Simulation summary

GGA-PBEsol run on Fe3 Ge1 (space group Pm-3n) finished: reflectance (589 nm) = 53.98 %, refractive index n (λ = 589 nm) = 2.873, k at 589 nm = 3.158, refractive index n (λ = 193 nm) = 1.654, k at 193 nm = 2.051
r²SCAN run on Al12 Hf3 Nb1 (space group Im-3m) finished: reflectance (589 nm) = 49.55 %, refractive index n (λ = 589 nm) = 2.453, k at 589 nm = 2.744, refractive index n (λ = 193 nm) = 1.191, k at 193 nm = 2.876
SCAN+rVV10 run on Ag1 Ga3 Ir4 (space group P4/mmm) finished: reflectance (589 nm) = 46.98 %, refractive index n (λ = 589 nm) = 3.159, k at 589 nm = 2.556, refractive index n (λ = 193 nm) = 2.315, k at 193 nm = 2.008
r²SCAN run on Cr3Si-type Mo₃Si, under biaxial strain of +3% in the (001) plane finished: reflectance (589 nm) = 59.04 %, refractive index n (λ = 589 nm) = 4.424, refractive index n (λ = 193 nm) = 1.751, k at 193 nm = 2.708
r²SCAN run on Mg2 Pd1 Sr1 (space group Cmcm) finished: reflectance (589 nm) = 65.62 %, refractive index n (λ = 589 nm) = 1.313, k at 589 nm = 3.151, refractive index n (λ = 193 nm) = 0.695, k at 193 nm = 1.126
r²SCAN run on Lu1 P5 Y4 (space group I4/m), under biaxial strain of +3% in the (001) plane finished: reflectance (589 nm) = 36.86 %, refractive index n (λ = 589 nm) = 3.432, k at 589 nm = 1.450, refractive index n (λ = 193 nm) = 1.838, k at 193 nm = 2.150
HSE06+BSE run on InGa4AlN6 (space group P3), -1.5% uniaxial strain along [0001], other dimensions held finished: reflectance (589 nm) = 17.95 %, refractive index n (λ = 589 nm) = 2.470
r²SCAN run on B4 Nb1 Ti2 (space group Immm) finished: reflectance (589 nm) = 51.22 %, refractive index n (λ = 589 nm) = 3.370, refractive index n (λ = 193 nm) = 2.236, k at 193 nm = 2.239
r²SCAN run on Hf3IrCu2Al3 (space group P-62m), at 12 GPa finished: reflectance (589 nm) = 50.35 %, refractive index n (λ = 589 nm) = 3.136, k at 589 nm = 2.856, refractive index n (λ = 193 nm) = 2.071, k at 193 nm = 2.127
mBEEF run on antiperovskite Sc₃InN, [001] axis strained uniaxially by +1.5% finished: reflectance (589 nm) = 46.08 %, refractive index n (λ = 589 nm) = 3.775, k at 589 nm = 2.281, refractive index n (λ = 193 nm) = 1.118, k at 193 nm = 2.047
GGA-PBEsol run on Cd2 S1 Se2 Sn1 (space group P-3m1) finished: reflectance (589 nm) = 36.84 %, refractive index n (λ = 589 nm) = 2.785, k at 589 nm = 1.820, refractive index n (λ = 193 nm) = 1.116, k at 193 nm = 1.587
rev-vdW-DF2 run on 3R graphite (C), [11-20] axis strained uniaxially by +1% finished: reflectance (589 nm) = 28.20 %, refractive index n (λ = 589 nm) = 2.578, k at 589 nm = 1.249, refractive index n (λ = 193 nm) = 0.957, k at 193 nm = 0.405; vs observed: unstrained C (diamond, Fd-3m): refractive index = 2.41 (average index)